Simulation summary

| Compound | Space group | System | Theory | Remark | Heat of formation [eV per atom] |
|---|---|---|---|---|---|
| Ag2 Te3 Ti1 | Cmc2$_{1}$ | - | r²SCAN+rVV10 | doubtful: it includes the strain energy of another functional's geometry | -0.30 |
| Al1 Au6 Pd2 | C2/m | - | GGA-PBEsol | - | -0.24 |
| wurtzite-stannite Cu$_{2}$ZnSiS$_{4}$ | - | - | HSE | - | -0.71 |
| Sb2 Se2 Te3 | Cm | - | rev-vdW-DF2 | - | 0.00 |
| O5 Sr2 Y2 | C2/m | - | r²SCAN | - | -3.48 |
| TaNiSi | P-62m | - | GGA-PBEsol | - | -0.66 |
| Al2 Cu1 Hf2 Ni3 | P3m1 | - | HSE | doubtful: it includes the strain energy of another functional's geometry | -0.59 |
| Ni1 Pd3 Rh8 Ti4 | I4/mmm | - | PET-OMat-S (machine-learned potential) | - | -0.59 |
| Ba2YO3F | P4/nmm | - | r²SCAN | - | -3.48 |
| Ag2 Al1 Ga1 Se6 Zn2 | P1 | - | HSE | - | -0.72 |
| Cu2 Hf2 Pd1 | P4/mbm | - | vdW-DF | doubtful: it includes the strain energy of another functional's geometry | -0.27 |
| Co6 Ni1 Ti5 | Immm | - | r²SCAN | - | -0.27 |
| Ca2 O1 S1 | Pmmn | - | MACE-MPA-0 (machine-learned potential) | - | -2.54 |
| Ag1 Au2 In16 Ni5 | I222 | - | SevenNet-l3i5 (machine-learned potential) | - | -0.13 |
| Sr3MgC8 | Cm | - | GGA-PBEsol | - | 0.22 |
| Mo2 S1 Se2 Te1 | C2/m | ultrathin sheet, 1 layer thick | r²SCAN | doubtful: it includes the strain energy of another functional's geometry | -0.65 |